Computed values

P-4m2 GaAlAs$_2$ with 3.4×10²⁰ Cd atoms/cm³ occupying 3.12% of the Al positions, ordered alloy, periodically repeated neutral dopants, lattice constants fixed at the undoped r2SCAN values; DFT-r2SCAN (remark: not checked against measurements); direction-averaged linear strain of the lattice at zero stress 0.106 %; relative change in lattice parameter c on relaxing the cell 0.132 %; linear strain transverse to c on releasing the cell constraint 0.093 %; doping-induced linear strain coefficient β (ε = βN) 3.10 Å3; theoretical strain-induced band-gap shift (dopant lattice strain only) -0.011 eV
crystalline InGaZnO$_4$ (R3m) at a substitutional P doping level of 1.4×10²¹/cm³ (Zn-site fraction 11.1%), Ga/Zn layer-ordered crystal, charge-neutral dopants repeated periodically, cell at the pristine-host r2SCAN lattice, dopant site symmetry m (Cs); DFT-r2SCAN (remark: not checked against measurements; the host is distorted throughout the cell; another form is close in energy, and other methods may prefer it); direction-averaged linear strain of the lattice at zero stress 0.321 %; relative change in lattice parameter c on relaxing the cell 0.527 %; linear strain transverse to c on releasing the cell constraint 0.218 %; doping-induced linear strain coefficient β (ε = βN) 2.36 Å3; theoretical strain-induced band-gap shift (dopant lattice strain only) -0.042 eV
InP (F-43m) with B on 1.56% of the In sites (3.1×10²⁰ cm⁻³), periodic array of neutral dopants, at the undoped r2SCAN+rVV10 lattice; DFT-r2SCAN (remark: not checked against measurements); direction-averaged linear strain of the lattice at zero stress -0.357 %; doping-induced linear strain coefficient β (ε = βN) -11.66 Å3; theoretical strain-induced band-gap shift (dopant lattice strain only) 0.063 eV
substitutionally V-doped HfS$_2$ (P-3m1, 4.17% of Hf sites, 6.2×10²⁰ cm⁻³), layered bulk, ordered array of neutral dopants, undoped r2SCAN+rVV10 cell; r²SCAN+rVV10 (remark: not checked against measurements); direction-averaged linear strain of the lattice at zero stress -0.251 %; relative change in lattice parameter c on relaxing the cell -0.147 %; linear strain transverse to c on releasing the cell constraint -0.303 %; doping-induced linear strain coefficient β (ε = βN) -4.05 Å3; theoretical strain-induced band-gap shift (dopant lattice strain only) -0.028 eV
BAs (space group F-43m) doped with 5.7×10²⁰ cm⁻³ Mg occupying 1.56% of the B sublattice, neutral dopants in a periodic supercell, undoped r2SCAN lattice parameters; DFT-r2SCAN (remark: not checked against measurements); direction-averaged linear strain of the lattice at zero stress 0.380 %; doping-induced linear strain coefficient β (ε = βN) 6.66 Å3; theoretical strain-induced band-gap shift (dopant lattice strain only) 0.012 eV
Al-substituted 4H-SiC (P63mc, dopant concentration 3.8×10²⁰ cm⁻³, 0.781% of C positions), periodic array of neutral dopants, site beside 4 Si (quasi-cubic), at the undoped r2SCAN lattice, site symmetry 3m; DFT-r2SCAN (remark: not checked against measurements; another form is close in energy, and other methods may prefer it); direction-averaged linear strain of the lattice at zero stress 0.234 %; relative change in lattice parameter c on relaxing the cell 0.298 %; linear strain transverse to c on releasing the cell constraint 0.202 %; doping-induced linear strain coefficient β (ε = βN) 6.19 Å3; theoretical strain-induced band-gap shift (dopant lattice strain only) -0.004 eV
2H-WSe2 (P63/mmc) with V on 12.5% of the W sites (2.0×10²¹ cm⁻³), bulk layered crystal, periodic array of neutral dopants, at the undoped r2SCAN+rVV10 lattice; r²SCAN+rVV10 (remark: not checked against measurements; rough, as the carriers share unlike valleys); direction-averaged linear strain of the lattice at zero stress -0.194 %; relative change in lattice parameter c on relaxing the cell -1.024 %; linear strain transverse to c on releasing the cell constraint 0.221 %; doping-induced linear strain coefficient β (ε = βN) -0.96 Å3; theoretical strain-induced band-gap shift (dopant lattice strain only) -0.051 eV
crystalline InGaZnO$_4$ (R3m) at a substitutional Pb doping level of 3.1×10²¹/cm³ (In-site fraction 25%), crystal with Ga and Zn segregated by layer, superlattice of neutral dopant atoms, dopant-free r2SCAN cell parameters; DFT-r2SCAN (remark: not checked against measurements); direction-averaged linear strain of the lattice at zero stress 0.747 %; relative change in lattice parameter c on relaxing the cell 0.345 %; linear strain transverse to c on releasing the cell constraint 0.949 %; doping-induced linear strain coefficient β (ε = βN) 2.44 Å3; theoretical strain-induced band-gap shift (dopant lattice strain only) -0.076 eV
InGaZnO4 (R3m) with Pb on 11.1% of the In sites (1.4×10²¹ cm⁻³), crystal with Ga and Zn in separate layers, periodic array of neutral dopants, at the undoped r2SCAN lattice; DFT-r2SCAN (remark: not checked against measurements); direction-averaged linear strain of the lattice at zero stress 0.334 %; relative change in lattice parameter c on relaxing the cell 0.131 %; linear strain transverse to c on releasing the cell constraint 0.435 %; doping-induced linear strain coefficient β (ε = βN) 2.45 Å3; theoretical strain-induced band-gap shift (dopant lattice strain only) -0.034 eV